Computed values

1. amorphous In-Zn oxide (In:Zn = 1:3), O atom (bonded to 3 In and 1 Zn; 2.74 Å from the defect) at an O vacancy (charge +2; the missing O was bonded to 1 In and 3 Zn; nearest metals Zn at 2.3 Å, In at 2.3 Å, Zn at 2.6 Å, Zn at 2.7 Å and Zn at 2.7 Å): r2SCAN (remark: not checked against measurements; a learned potential made the glass; without the cell's charged background, about 0.2 eV higher per unit of positive charge; with the core hole its sign may differ) initial-state oxygen 1s core-electron binding energy minus its mean value in the film without defects 0.09 eV, ΔE_B(O 1s, initial state) with respect to the same site in the defect-free cell 0.40 eV
2. Ta (space group P4₂/mnm, tetragonal), He interstitial defect (Heᵢ), alternative low-energy site, He coordinated by 4 Ta, 1.88 Å from the nearest ideal Ta position: PBEsol on rescaled r²SCAN geometries (remark: not checked against measurements) relative energy E_rel with respect to the site most favoured by r2SCAN (He with 4 neighbouring Ta, no zero-point correction) 0.23 eV
3. wurtzite BeO (space group P6₃mc, hexagonal), B-for-Be substitution (B_{Be}), M_tot = 0 μ_B at q = -3, M_tot = 1 μ_B at q = -4, metastable state at q = -3: HISS (remark: the same atoms are lower as another defect; an unsure charge correction; this method missed its lab check) (3-/4-) level relative to the valence band maximum 9.09 eV, (3-/4-) level's depth below the conduction band minimum 1.76 eV
4. the gas-phase dissociation FeCpEt(CO)2⁻ → FeCpEt(CO)⁻ (rearranged) + CO: ωB97M-V//ωB97X-D3(BJ) (remark: not checked against measurements; the double hybrid and the other functionals disagree) dissociation energy at 0 K 0.42 eV
5. antipolar Pbca phase of HfO₂ with Ca substituted on 6.25% of the cation sites and 3.12% of the O sites vacant for charge compensation, on a (001) polar-phase template at +2% epitaxial strain, in its own energetically favored orientation, one Hf₃₀Ca₂O₆₂ quasirandom configuration: r²SCAN+rVV10 (remark: not checked against measurements) shortest axis of the pseudocubic unit cell 4.929 Å, length of the middle pseudocubic axis 5.123 Å, longest pseudocubic lattice parameter 5.346 Å
6. the reaction CH3OH* → CH2OH* + H* on Ru(0001) precovered with 5.9 CH3 per nm², 1.02 nm² cell: harmonic transition-state theory on rev-vdW-DF2 (remark: this method missed its lab check on clean surfaces' barriers) log10 of the rate constant of the forward reaction in s⁻¹ at 200 °C 5.8, log10 of the rate constant of the forward reaction in s⁻¹ at 300 °C 6.9, log10 of the rate constant of the forward reaction in s⁻¹ at 400 °C 7.7, log10 of the reverse reaction rate per site in s⁻¹ at unit coverages and 300 °C 4.6
7. AlN(10-10), with one NH2 on each top Al and one H on each top N, C atom (bonded to 3 H and Al; C-Al 1.97 Å) of intact adsorbed AlMe2Cl, coverage 1.08 per nm²: PBEsol ΔSCF on r²SCAN+rVV10 geometries (remark: its lab check passed, but had no case like this) C 1s BE (vs. E_vac of the adsorbate-free surface, one-point calibration to experiment) 287.63 eV
8. H₂O₂-mediated cleavage of the Nb–N bond in aqueous solution (O–O bond preserved, oxidised niobium nitride surface modelled as a NbO(OH)₂-NHNbO(OH)₂ cluster), extra explicit waters: 3, etchant: 1 M, path: new group binds to the metal first: LC-ωPBE-D3(BJ)/SMD//B3LYP-D4 (remark: this method missed its lab check; the change with temperature is unreliable; the metal has fewer neighbors than in many solids, so may react far more easily than its film; the metal may hold too few waters; ωB97M-V's barriers on metals are below measured ones; forms with a further bridge, which can be much lower, were left out) log10 of the Eyring rate constant per bond (s⁻¹) at 80 °C and 1 M etchant 11.4
9. amorphous Ga₂O₃, Ga atom (bonded to 4 O; 3.95 Å from the defect) at interstitial H (charge -1; as a hydroxyl; nearest metals Ga at 2.4 Å, Ga at 2.4 Å, Ga at 2.5 Å, Ga at 3.0 Å and Ga at 3.2 Å): r2SCAN (remark: not checked against measurements; a learned potential made the glass; metals trap two of the electrons; without the cell's charged background, about 0.2 eV higher per unit of positive charge; with the core hole its sign may differ) initial-state gallium 1s core-electron binding energy minus its mean value in the film without defects 0.00 eV, ΔE_B(Ga 1s, initial state) with respect to the same site in the defect-free cell 0.06 eV
10. β-Si3N4(0001) with 6.0 NH2 and 6.0 NH per nm², reaction N-H* + AlH3(NEtMe2) → N-AlH2(NEtMe2)* + H2 (first ligand exchange), 1.50 nm² cell: rev-vdW-DF2//r²SCAN+rVV10 (remark: r2SCAN+rVV10 missed its lab check on barriers) barrier height ΔE‡ referenced to the adsorbed reactant state 1.05 eV, ΔE_TS (vs. separated reactants) 0.30 eV, backward activation energy from the adsorbed product complex 1.08 eV
11. reaction HfCp2Cl2* + H* → HfCp2Cl* + HCl* on Hf/N-terminated HfN(100): harmonic transition-state theory on r²SCAN+rVV10//rev-vdW-DF2 (remark: the same calculation in rev-vdW-DF2 missed its lab check on barriers; only an estimate, as no saddle converged; a reactant or product has no intact minimum) log10 k_fwd (s⁻¹ per site, unit coverages) at 200 °C -13.7, log10 k_fwd (s⁻¹ per site, unit coverages) at 300 °C -9.2, log10 k_fwd (s⁻¹ per site, unit coverages) at 400 °C -6.0
12. a free-standing (101) film of 6 cation layers cut from tetragonal (P42/nmc) Hf0.5Zr0.5O2, indexed on a 3.6 × 3.6 × 5.2 Å cell, Hf and Zr in alternate planes, bare, doped with 2 In for Hf and 1 O vacancy per 45 Å² cell, dopants in the second cation layer: one-shot HSE06 on r²SCAN+rVV10 orbitals and geometries (remark: not checked against measurements; the doped film is only metastable) solution energy per In, taking up bixbyite In₂O₃ and giving off monoclinic HfO₂ 0.075 eV per In
13. Ni(CH₂CHCH₂)₂* + O* -> Ni(CH₂CHCH₂)* + CH₂CHCH₂O* on Ni (111): RPBE//rev-vdW-DF2 (remark: the saddle is only one stage's, and another may be higher; DFT didn't follow the whole path) E_a relative to separately adsorbed reactants 1.08 eV
14. amorphous In-Zn-O with In:Zn = 5:1, In atom (bonded to 5 O and 1 H; to 6 O without the defect; 2.05 Å from the defect) at an O vacancy holding one H (charge +1; as H on metal; the missing O was bonded to 3 In; nearest metals In at 2.0 Å, In at 2.0 Å, In at 2.2 Å, Zn at 3.3 Å and In at 3.6 Å): r2SCAN (remark: not checked against measurements; a learned potential made the glass; without the cell's charged background, about 0.2 eV higher per unit of positive charge; with the core hole its sign may differ) initial-state indium 1s core-electron binding energy minus its mean value in the film without defects -0.01 eV, ΔE_B(In 1s, initial state) with respect to the same site in the defect-free cell 0.65 eV
15. NbB₂ (space group P6/mmm, hexagonal), interstitial Ag (Agᵢ) diffusion: r2SCAN magnetic moment of Ag in the lowest-energy state 0 μ_B, defect relaxation volume in the ground state 25.2 Å³, minimum Ag-B distance in the ground state 2.04 Å, minimum Ag-Nb distance in the ground state 2.62 Å
16. Si-O bond-breaking step in PSG wet etching by water alone (cluster model SiF₃-OPO(OH)₂), +3 explicit H2O, pure H2O, associative: ωB97M-V/SMD//B3LYP-D4 (remark: this method missed its lab check; the change with temperature is unreliable) free energy of activation ΔG_act (80 °C, max. rise from reactants or any prior minimum) 21.4 kJ mol⁻¹, log10 k (Eyring, per bond, k in s⁻¹, 80 °C, pure water) 9.7
17. dissociation of adsorbed Co(CH₂CHCH₂)(CO)₃ into adsorbed Co(CH₂CHCH)(CO)₃ and H on Co/Si-terminated CoSi(100) with 6.4 preadsorbed Cl atoms per nm², lateral cell area: 1.56 nm²: harmonic transition-state theory on r²SCAN+rVV10//rev-vdW-DF2 (remark: the same calculation in rev-vdW-DF2 missed its lab check on clean surfaces' barriers; the barrier may be too high, as the path starts above the reactants' lowest state; the surface itself rearranges; the layer rearranges into a higher form than its reference, and a lower one may exist; any barrier to entering the layer is left out; the slab's lower magnetic state isn't used; may be too fast, as any rise to the separated fragments isn't counted) log10(reaction probability per collision from the gas) at 300 °C, site blocking by the layer ignored -5.7
18. amorphous In-Ga-O with In:Ga = 2:1, Ga atom (neighbours O at 1.95, 1.95, 1.97, 1.97 and 2.08 Å; H at 1.74 Å; nearest metal In at 2.78 Å; 1.74 Å from the defect) at an O vacancy holding one H (charge -1; as H on metal; the missing O was bonded to 2 In and 1 Ga; nearest metals Ga at 1.8 Å, In at 2.0 Å, In at 2.4 Å, In at 3.4 Å and In at 3.5 Å): r2SCAN (remark: such values missed their lab check; a learned potential made the glass; it may ionize in a larger cell; metals trap two of the electrons, and in HSE06 such forms are almost never as stable as charge +1; includes a lasting rearrangement of the glass) quadrupole interaction constant C_Q of the ⁷¹Ga nucleus 9.3 MHz, quadrupolar asymmetry 0.71
19. Si(100)-(2×1) slab fully Cl-capped at the dimers, one Cl per dimer atom, etch step Cl(g) → Cl (on the site's own Si), with the surface's P-Si and Si-Cl parted, and Si-Cl formed (the first reaction of Cl• near the Si-Si dimer bond of (*Si)2(*SiCl)SiCl; doped with P; P in place of a subsurface Si, two bonds from the site), A = 1.18 nm² per surface cell: r²SCAN+rVV10 new silicon–chlorine bond length in the product 2.06 Å
20. 4H-SiC (space group P63mc), vanadium (V, which isn't a vacancy) on Si's site, 4H polytype, charge 0, spin 1/2, on the quasi-cubic site of Si, about Cs symmetry: r²SCAN on HSE06 geometries net spin magnetization summed over all C sites -0.05 electrons, net spin magnetization summed over all Si sites 0.07 electrons, net spin magnetization summed over all V sites 0.97 electrons
21. the aqueous cleavage of the Ge-O bond of GeH2(SiH3)-OH (a cluster model of SiGe) by F⁻, 3 further explicit waters, etchant at 1 mol/L, associative path: ωB97M-V/C-PCM//B3LYP-D4 (remark: this method missed its lab check) free energy of the adduct intermediate relative to the isolated reactants at 25 °C 35.2 kJ mol⁻¹, free energy of the product complex with respect to the isolated reactants at 25 °C 88.2 kJ mol⁻¹
22. (0001)-oriented wurtzite-phase ZnO, surface-hydroxylated to 5.6 bridging OH groups/nm², surface Zn atom (bonded to 4 O; 1.2 Å below the adsorbate-free surface's top heavy atom; one of 3 alike) beside reacted B2H6 (rearranged), adsorbed at a surface density of 0.92 × 10¹⁴ per cm²: HSE06 ΔSCF on r²SCAN+rVV10 geometries (remark: its lab check passed, but had no case like this; the slab has an unscreened polarization field; the slab's own field lowers the top's lines by roughly 0.2 eV against the substrate's; other products may be lower) zinc 2p3/2 core-electron binding energy shift (ΔCEBE) from the same level in the substrate 0.53 eV
23. m-ZrO₂, Ti–N defect pair (Ti_{Zr}–N_{O}), defect charge -1, O site with CN = 4, host d(O–Zr) = 2.15–2.27 Å: r2SCAN (remark: such values missed their lab check, which had only other elements) defect-induced change in the 3d binding energy of one zirconium atom 2.6 Å from the center of the defect (initial-state model, relative to the perfect crystal) -0.46 eV, defect-induced change in the 3d binding energy of one zirconium atom 2.8 Å from the center of the defect (initial-state model, relative to the perfect crystal) -0.46 eV, defect-induced change in the 3d binding energy of one zirconium atom 3.0 Å from the center of the defect (initial-state model, relative to the perfect crystal) -0.25 eV
24. reaction [Cr(C₂H₈N₂)(H₂O)₄]³⁺ + C₂H₈N₂ ⇌ [Cr(C₂H₈N₂)₂(H₂O)₂]³⁺ + 2 H₂O in aqueous solution, ligand, in any protonation state: ethylenediamine: ωB97M-V/C-PCM//B3LYP-D4 with no outer waters (remark: the same calculation in ωB97M-V/SMD missed its lab check) log K for binding at 25 °C 19.7